According to r²SCAN with HSE06's opening, amorphous SiO2/largely crystalline HfO2 with a mixed oxide layer of 75% Ga and 25% Tl (remark: a learned potential made the glass) has a computed band gap of the slab of 4.780 eV.
According to HSE06 with spin–orbit coupling, the Cd0.375Mg0.625Se/GaAs0.125P0.0625Sb0.8125 heterojunction on a (110) Cd0.375Mg0.625Se substrate (remark: this method failed a lab check: barrier for electrons) has a conduction band offset (GaAs0.125P0.0625Sb0.8125 relative to Cd0.375Mg0.625Se) of 0.025 eV.
At the r²SCAN+rVV10 level, a film of bcc Nb (110) on tetragonal TaO2 (110) shows a work of separation per unit area of 3.02 J/m², a shortest interatomic distance across the interface of 2.10 Å and an interfacial contact potential of 1.13 eV.
At the r²SCAN with HSE06 band edges level, YGa6 on Si(111) (remark: this method failed its lab check) shows an electron barrier height of 0.40 eV and a hole barrier height of 0.71 eV.
According to r²SCAN+rVV10, a film of α-Mg3Sb2 (0001) on orthorhombic Bi2TeO6 (010) has a work of separation per unit area of 2.38 J/m², a shortest interatomic distance across the interface of 1.88 Å and an interface dipole (ID) of -2.65 eV.
At the r²SCAN+rVV10 level, chalcopyrite MgGeP2 (110) grown on tetragonal ZnSiAs2 (110), coincidence cell 2 (remark: this method missed its lab check) shows a valence band offset (MgGeP2 relative to ZnSiAs2) of -0.58 eV and a conduction band offset (MgGeP2 relative to ZnSiAs2) of -0.22 eV.
At the r²SCAN+rVV10 with dielectric-dependent hybrid r²SCAN band edges level, cubic InP (100) grown on cubic ZnSe (100), coincidence cell 2 shows a valence band offset (InP relative to ZnSe) of 0.28 eV.
At the r²SCAN+rVV10 level, a film of rhombohedral BaTiO3 (11-20) on orthorhombic Sc2Te3 (001) shows a work of separation per unit area of 1.29 J/m², a shortest interatomic distance across the interface of 1.90 Å and an interface dipole (ID) of -0.77 eV.
According to r²SCAN+rVV10, C2221 Y3TaO7(010) on Fd-3m C(100) has a shortest interatomic distance across the interface of 1.25 Å.
According to r²SCAN+rVV10, a film of tetragonal YSi2 (001) on cubic CaTe (100) has a shortest interatomic distance across the interface of 3.02 Å and an interface dipole (ID) of 0.58 eV.
According to DFT (r2SCAN), Ni4B3 on a GaAs (100) substrate has an interface energy of 1.36 J/m².
According to r²SCAN+rVV10, I4/mcm W5Si3(110) on P63/mmc BN(0001) has a shortest interatomic distance across the interface of 3.42 Å and an interface dipole (ID) of 0.67 eV.
According to r²SCAN+rVV10 with HSE06 band edges, HfSSe on PtTeSe (remark: this method failed a lab check: barrier for holes) has a valence band offset (PtTeSe relative to HfSSe) of 0.545 eV.
At the r²SCAN+rVV10 with HSE06 band edges level, monoclinic Ga2Se3 (010) grown on cubic CeO2 (110) shows a valence band offset (Ga2Se3 relative to CeO2) of 2.46 eV and a conduction band offset (Ga2Se3 relative to CeO2) of 1.04 eV.
According to r²SCAN+rVV10 with HSE06 band edges, cubic ScPd3 (110)/cubic ZrOS (110) (remark: this method failed a lab check: a barrier's change between two metals on one substrate) has an electron barrier height of 0.99 eV and a hole barrier height of 2.49 eV.
At the r²SCAN with HSE06 band edges level, Hf2Au on a 3C-SiC (110) substrate (remark: this method failed its lab check) shows an electron barrier height of 0.64 eV and a hole barrier height of 1.58 eV.